* Sr3Pt4Al4 in I-42m, neutral antisite Pt on the Al sublattice, 33-atom supercell, referenced to the pure elements: SevenNet-0 (machine-learned potential) E_form 0.4 eV
* TiPt6Ga in P4/mmm, neutral Pt vacancy (next to 4 Ga and 8 Pt), 32-atom supercell, referenced to the pure elements: r²SCAN+SOC (remark: doubtful) E_form 1.1 eV
* Ba2TiTaO6 in Fm-3m, neutral Ti vacancy, 40-atom supercell, referenced to the pure elements: MACE-MPA-0 (machine-learned potential) E_form 4.2 eV
* Sr2Au3Ga in Pmm2, neutral Au-on-Ga antisite, 24-atom cell, from the pure elements: PET-OMAD-S (machine-learned potential) E_form 0.0 eV
* Ba2Ca2As2O in I4/mmm, neutral Ca vacancy, 35-atom cell, from the pure elements: DFT (r2SCAN) E_form 4.5 eV
* MgPtNiAl in F-43m, neutral Pt vacancy, 32-atom supercell, referenced to the pure elements: DFT-PBEsol E_form 1.8 eV
* WFe4Al in F-43m, neutral antisite Al on the Fe sublattice, 24-atom supercell, referenced to the pure elements: DFT-PBEsol E_form -0.2 eV
* H3OBr, neutral O vacancy in a sheet, 35-atom supercell, referenced to the pure elements: MACE-MPA-0+D3(BJ) (machine-learned potential) E_form 4.8 eV
* Sc3Pt2Ag3 in P31m, neutral interstitial N, 24-atom supercell, referenced to the pure elements: hybrid DFT (HSE06) (remark: doubtful: it includes the strain energy of another functional's geometry) E_form 0.1 eV
* Zr3MoRh2 in P4/mmm, neutral Rh vacancy, 24-atom supercell, referenced to the pure elements: SCAN (remark: doubtful: it includes the strain energy of another functional's geometry) E_form 2.7 eV
* Ga3B2P5 in R3m, neutral B vacancy (site 2 of 2), 30-atom supercell, referenced to the pure elements: DFT-PBEsol E_form 1.5 eV
* W3MoO8 in Cm, neutral W vacancy (site 3 of 3), 36-atom cell, from the pure elements: DFT-PBEsol E_form 0.6 eV
* HfZr3S4Se4 in P3m1, neutral Se vacancy (next to 1 Hf and 2 Zr), 36-atom cell, from the pure elements: r²SCAN+D3(BJ) E_form 3.3 eV
* Ga4PAs2Sb in Amm2, neutral Ga vacancy (next to 2 As, 1 P and 1 Sb), 32-atom cell, from the pure elements: DFT (LDA) (remark: doubtful: it includes the strain energy of another functional's geometry) E_form 2.5 eV
* Pb4SSe2Te in R3m, neutral Pb vacancy (next to 6 Se), 32-atom cell, from the pure elements: DFT (LDA) (remark: doubtful: it includes the strain energy of another functional's geometry) E_form 2.5 eV
* LaAgZn2 in Fm-3m, neutral La vacancy, 32-atom supercell, referenced to the pure elements: AM05 (remark: doubtful: it includes the strain energy of another functional's geometry) E_form 1.4 eV